Simulation summary

product complex of the vapor-phase ligand redistribution In(CH₃)₃ + AlH₃ → InH(CH₃)₂ + AlH₂(CH₃), total electron spin 0
functional: ωB97M-V//ωB97X-D3(BJ)
remark: not checked against measurements
ΔH_298 with respect to the isolated reactants: -139.7 kJ mol⁻¹

product complex of the gas-phase protolysis Ir(EtCp)(cod) + N2H4 → Ir(NH2NH)(cod) + EtCpH, singlet; EtCpH: 1-ethylcyclopentadiene, cod: 1,5-cyclooctadiene
functional: PW6B95-D3(BJ)//ωB97X-D3(BJ)
remark: not checked against measurements
ΔH_298 with respect to the isolated reactants: 77.3 kJ mol⁻¹

reactant complex of the gas-phase oxidative addition Ru(tmm)(CO)2 + SiH2Cl2 → Ru(SiH2Cl)(tmm)Cl(CO)2, singlet; tmm: trimethylenemethane
functional: PW6B95-D3(BJ)//ωB97X-D3(BJ)
remark: not checked against measurements
ΔH_298 with respect to the isolated reactants: -120.6 kJ mol⁻¹

reactant complex for gas-phase abstraction from AlH(CH₃)₂ by OH to give AlH(CH₂)(CH₃) and H₂O, total electron spin 1/2
functional: r2SCAN-D4//ωB97X-D3(BJ)
remark: not checked against measurements
ΔH_298 with respect to the isolated reactants: -236.9 kJ mol⁻¹

the reactant complex of the gas-phase ligand exchange Si(CH3)3(N(CH3)2) + AlH3 → SiH(CH3)3 + AlH2(N(CH3)2), singlet
functional: PW6B95-D3(BJ)//ωB97X-D3(BJ)
remark: not checked against measurements
ΔH_298 with respect to the isolated reactants: -126.1 kJ mol⁻¹

product complex of the vapor-phase ligand redistribution IrF₆ + Zn(C₂H₅)₂ → Ir(C₂H₅)F₅ + Zn(C₂H₅)F, quartet spin state
functional: PBE0-D3(BJ)//ωB97X-D3(BJ)
remark: not checked against measurements; strong spin-orbit coupling is left out
ΔH_298 with respect to the isolated reactants: -340.1 kJ mol⁻¹

product complex for the gas-phase protonolysis reaction IrF₆ + HI → IrF₅I + HF, quartet spin state
functional: PW6B95-D3(BJ)//ωB97X-D3(BJ)
remark: not checked against measurements; strong spin-orbit coupling is left out
ΔH_298 with respect to the isolated reactants: -114.0 kJ mol⁻¹

intermediate of the gas-phase reaction HCl + Si(NH2)4 → NH3 + SiCl(NH2)3, singlet, whose only reacting bonds are the old Si-N and the new H-N; second reactant: a molecular model of an amino group; surface modeled: silicon nitride
functional: r2SCAN-D4//ωB97X-D3(BJ)
remark: not checked against measurements
ΔH_298 with respect to the isolated reactants: -46.3 kJ mol⁻¹

the reactant complex of the gas-phase insertion WBr5 + SiH2 → W(SiH2Br)Br4, doublet
functional: r2SCAN-D4//ωB97X-D3(BJ)
remark: not checked against measurements; strong spin-orbit coupling is left out
ΔH_298 with respect to the isolated reactants: -137.1 kJ mol⁻¹

ligand-exchange intermediate for ZrCl₄(g) + AlI₃(g) → ZrCl₃I(g) + AlClI₂(g), on the singlet surface, new bonds made with the old ones still present
functional: r2SCAN-D4//ωB97X-D3(BJ)
remark: not checked against measurements
ΔH_298 with respect to the isolated reactants: -63.8 kJ mol⁻¹

reactant complex of the gas-phase reaction Al(CH3CH(CH3)O)(CH3)2 + cyclo[OSiH2OSiH2] → Al(OSiH2OSiH2CH3)(CH3CH(CH3)O)(CH3), singlet; second reactant: a molecular model of a siloxane ring of two Si; surface modeled: silica
functional: PW6B95-D3(BJ)//ωB97X-D3(BJ)
remark: not checked against measurements
ΔH_298 with respect to the isolated reactants: -79.6 kJ mol⁻¹

the reactant complex of the gas-phase ligand exchange TiCpCl3 + Al(CH3)3 → Ti(CH3)CpCl2 + Al(CH3)2Cl, singlet
functional: PBE0-D3(BJ)//ωB97X-D3(BJ)
remark: not checked against measurements
ΔH_298 with respect to the isolated reactants: -39.3 kJ mol⁻¹

entrance-channel complex of the gas-phase TaCl₅ + SiH₃N(CH₃)₂ → Ta(N(CH₃)₂)Cl₄ + SiH₃Cl exchange reaction, total electron spin 0
functional: PBE0-D3(BJ)//ωB97X-D3(BJ)
remark: not checked against measurements
ΔH_298 with respect to the isolated reactants: -78.6 kJ mol⁻¹

product complex of the gas-phase protolysis Ru(EtCp)(dmpd) + CH3OH → Ru(CH3O)(EtCp) + Hdmpd, singlet; Hdmpd: 2,4-dimethyl-1,3-pentadiene, dmpd: 2,4-dimethylpentadienyl
functional: ωB97M-V//ωB97X-D3(BJ)
remark: not checked against measurements
ΔH_298 with respect to the isolated reactants: 40.6 kJ mol⁻¹

product complex of the vapor-phase ligand redistribution Al(CH₃)₂Cl + SiH₂Cl₂ → Al(CH₃)Cl₂ + SiH₂ClCH₃, total electron spin 0
functional: ωB97M-V//ωB97X-D3(BJ)
remark: not checked against measurements
ΔH_298 with respect to the isolated reactants: -117.9 kJ mol⁻¹

the reactant complex of the gas-phase reaction HfCp2Cl2 + Si(OH)2(OSiH3)2 → Hf(OSi(OH)(OSiH3)2)CpCl2 + CpH, singlet; second reactant: a molecular model of a geminal silanol; surface modeled: silica
functional: PW6B95-D3(BJ)//ωB97X-D3(BJ)
remark: not checked against measurements
ΔH_298 with respect to the isolated reactants: -43.6 kJ mol⁻¹